LAK ΔSCF on r2SCAN geometries predicts that an Al atom (bonded to 5 O at 1.93 to 2.13 Å and 1 C at 1.94 Å; bonded to the added C; 4.0 Å into the amorphous Al2O3 from the electrode's outer plane) at C on O's site (2.1 Å into the amorphous Al2O3 from the electrode's outer plane) in a stack of TaN(001)/a-Al2O3/TaN(001) stack with 4.8 extra O atoms per nm² (remark: atoms' shifts narrowly missed their lab check; one small model of the interface; the stack has a lower, rebuilt form; the frozen core made Al's shifts 12% off in test molecules) has a defect-induced shift in the Al 2p binding energy of the same atom of -1.13 eV. HSE06 ΔSCF gives an Al atom (bonded to 4 O at 1.73 to 1.85 Å; 1.9 Å from the defect's centre; 0.9 Å into the amorphous Al2O3 from the interface) at an O vacancy (charge +2; 0.1 Å into the amorphous Al2O3 from the interface) in a stack of amorphous Al2O3 on bixbyite In2O3(001) (remark: atoms' shifts narrowly missed their lab check; one small model of the interface; includes a wider rearrangement of the stack; the frozen core made Al's shifts 12% off in test molecules) a defect-induced shift in the Al 2p binding energy of the same atom of 0.86 eV.